DFT results

a 6-layer stack of WSe2 in AbA BcB CaC AbA CaC BcB stacking, sites lettered from the bottom, anions in capitals by rev-vdW-DF2 (remark: not checked against measurements) → V_2 − V_1 (mean electrostatic potential at each layer's atoms, layers numbered from the bottom) -42.8 mV, V_3 − V_2 (mean electrostatic potential at each layer's atoms, layers numbered from the bottom) -53.4 mV, V_4 − V_3 (mean electrostatic potential at each layer's atoms, layers numbered from the bottom) -51.5 mV, V_5 − V_4 (mean electrostatic potential at each layer's atoms, layers numbered from the bottom) 51.5 mV, V_6 − V_5 (mean electrostatic potential at each layer's atoms, layers numbered from the bottom) 42.9 mV
CHC(ads) → C2(ads) + H(ads) on tetragonal MoSi$_{2}$(110) (Mo/Si termination) by rev-vdW-DF2 → C-H bond length in the transition state (breaking bond) 1.63 Å, absolute value of the transition-state imaginary frequency, frozen slab 1027 cm-1, net Bader charge of the adsorbate at the transition state -1.83 e, ΔZPE‡ (forward) -0.15 eV
ZrO$_{2}$:(Ba,Ta) in the polar Pca2₁ phase, on 3.12% and 6.25% of cation sites respectively, fully relaxed, one Zr$_{29}$Ta$_{2}$BaO$_{64}$ SQS, lowest unconstrained polarization switching pathway found for 32 f.u. by r²SCAN+rVV10 (remark: not checked against measurements) → ΔE$_{sw}$ (switching barrier) 32.6 meV per formula unit
polar orthorhombic Pca21 phase of Hf$_{0.5}$Zr$_{0.5}$O$_{2}$ codoped with nitrogen on 3.12% and fluorine on 3.12% of the anion sites, zero external stress, single Hf$_{16}$Zr$_{16}$O$_{60}$N$_{2}$F$_{2}$ SQS cell, concerted ferroelectric switching by O migration across the cation layers via Pbcm by DFT-r2SCAN (remark: the same calculation in r2SCAN+rVV10 missed its lab check; real films switch at far lower fields) → forward intrinsic coercive field (maximum-slope estimate from the switching path) 18.0 MV/cm, intrinsic coercive field from max. dE/dP along the path, backward switching 17.5 MV/cm
distorted cubic TaN(100) without adsorbates, F atom (bonded to W) of intact adsorbed WF6, coverage = 0.65/nm2 by r²SCAN on r²SCAN+rVV10 geometries (remark: the thin slab distorts; the surface is metastable, as it has a lower form; a lower magnetic state wasn't used; a bond of the surface opens) → ground-state QTAIM charge of F -0.65 e, Q$_{Bader}$ of F (final state, incl. core-hole charge) 0.02 e, Bader electrons gained by the adsorbate upon core-hole creation (overestimates the charge transfer) 0.74
cleavage of the Si–O bond in the Hf silicate model cluster SiF$_{3}$-OHf(OH)$_{3}$ by aqueous H$_{3}$PO$_{4}$, 1 M etchant, 3 more waters treated explicitly, associative channel by ωB97M-V/SMD//B3LYP-D4 (remark: this method missed its lab check; includes the metal's uptake of water; the metal may hold too few waters; forms with a further bridge, which can be much lower, were left out) → relative electronic energy of the product complex (separated reactants set to zero) -123.9 kJ mol⁻¹
TaSi$_{2}$ (P6$_{2}$22, no. 180), P interstitial, most favorable position, P surrounded by 4 Si and 4 Ta atoms, supplied by PH$_{3}$ decomposition with H$_{2}$ evolution by PBEsol on rescaled r²SCAN geometries (remark: not checked against measurements) → heat of solution without zero-point correction 3.89 eV, ΔE$_{sol}$ (with r2SCAN ZPE correction) 3.72 eV
cubic ZnTe, Si dopant on a Zn site, q = 0, Si displaced into an interstitial–vacancy-like geometry, n$_{def}$ = 1 × 10²⁰ cm⁻³ by PBEsol (partly with r²SCAN force constants) + T-matrix and Boltzmann transport (remark: the same calculation in r2SCAN missed its lab check) → κ$_{L}$ (300 K, boundary MFP 20 nm) 2.14 W m-1 K-1, κ$_{L}$ (300 K, boundary MFP 100 nm) 3.87 W m-1 K-1, κ$_{L}$ (300 K, boundary MFP 1000 nm) 7.21 W m-1 K-1
HfZrO4 (Pc), F on O's site next to Mg on Hf's site, polar orthorhombic phase, Hf and Zr in alternate (001) planes, charge 0, spin 1/2, on the O site with 1 Hf and 2 Zr at a mean 2.11 Å, about C1 symmetry, nucleus: O with 2 Zr at 2.05 to 2.15 Å and 1 Hf at 2.13 Å, 2.78 Å from the atom with the most spin by PBEsol on HSE06 geometries (remark: this charge is never the stable one) → isotropic hyperfine interaction with the oxygen-17 nucleus -3.91 MHz, anisotropic part b of the ¹⁷O hyperfine interaction (A∥ = a$_{iso}$ + 2b) -4.33 MHz, ¹⁷O quadrupolar coupling constant C$_{Q}$ 1.88 MHz, Voronoi spin population of the atom 0.025 electrons
the gas-phase ligand exchange TaHCl4 + SiH4 → TaH2Cl3 + SiH3Cl by transition-state theory with Eckart tunneling on PW6B95-D3(BJ)//ωB97X-D3(BJ) (remark: not checked against measurements) → log10 k$_{HPL}$ at 100 °C (k in cm³/molecule/s) -25.5, log10 k$_{HPL}$ at 200 °C (k in cm³/molecule/s) -23.0, log10 k$_{HPL}$ at 300 °C (k in cm³/molecule/s) -21.3, log10 k$_{HPL}$ at 400 °C (k in cm³/molecule/s) -20.1
a Si dangling bond (backed by three O) near the interface of SiO2 on Si(001), 3.1 Å into the amorphous SiO2 from interface 1, total charge 0, reaction: Si• + NH3 → Si-NH2 + H by DFT-r2SCAN (remark: one path at one site in one model; the bonds that change differ from those named; not checked against measurements) → E$_{TS}$ relative to neutral DB + NH$_{3}$(g) -0.15 eV
zinc-blende InP (F$\bar{4}$3m, no. 216), He$_\text{i}$ migration, path: the lowest for long-range travel, charge 0 by DFT-HSE06 (remark: a rival form or path lies close; the same calculation in r2SCAN missed its lab check) → pressure derivative of the migration barrier, dE_m/dP 2.4 Å³, biaxial strain sensitivity of the activation energy for migration, (001) plane, tension positive -10 meV/%, (∂E$_{m}$/∂ε)_min over orientations, uniaxial stress along [110], tension positive -19 meV/%, highest change in migration barrier per unit tensile strain over all orientations, uniaxial stress along [110] 9 meV/%